compound & symmetry & method & cell volume per atom [Å^3/atom] \\
\hline
MgZr2O5 & Cmcm & r²SCAN+rVV10 & 13.4 \\